First-principles data

r²SCAN run on tetragonal ordered AgIn0.5Ga0.5Te2 (space group I-4) finished: K0 = 44 GPa